DFT-PBEsol run on Mg6AlGe [P4/mmm, No. 123] finished: lowest zone-center optical phonon frequency (negative if imaginary) = 92.59 cm-1
PET-MAD-S 1.6 (machine-learned potential) run on Ba2SrY [Pmmm, No. 47] finished: E_f = 0.22 eV/atom
DFT-PBEsol run on Sr4As [Pm-3m, No. 221] finished: lowest zone-center optical phonon frequency (negative if imaginary) = 46.07 cm-1
PET-OMat-S (machine-learned potential) run on ordered Sr2Cd0.5Hg0.5As2 [Cm, No. 8], -0.5% biaxial strain in the (001) plane finished: E_strain = 0.336 meV per atom, average in-plane normal stress (+ tensile, − compressive) = -0.376 GPa
MACE-MPA-0 (machine-learned potential) run on Ga3BN3As [P3m1, No. 156] finished: mean atomic volume = 13.3 Å³/atom
DFT (LDA) run on ZrRuAl2 [F-43m, No. 216] finished: mh* (harmonic average over directions) = 0.448 m0, modulus of rigidity (Hill average) = 43.64 GPa, E_VRH = 120.4 GPa, elastic stiffness c11 = 182.4 GPa, elastic stiffness c12 = 159.6 GPa
Stillinger-Weber (force field) run on ordered Cd0.8Zn0.2Se0.4Te0.6 [R3m, No. 160] finished: modulus of rigidity (Hill average) = 23.40 GPa, E_VRH = 60.60 GPa, elastic stiffness c11 = 81.52 GPa, elastic stiffness c12 = 34.05 GPa, elastic stiffness c13 = 31.00 GPa, elastic stiffness c33 = 88.05 GPa
AM05 run on Ag3BiSe4 [C2/m, No. 12] finished: calculated VBM–CBM gap = 0.00 eV